We ran r2SCAN on the point defect He_i in orthorhombic Ca3MnN3 (Cmcm) and found that its He binding energy (one added atom) is -1.23 eV, its relaxation volume Ω_rel of an interstitial helium atom is 4.2 Å^3 and its change in total magnetic moment of the cell on adding one He atom is 0.00 μB.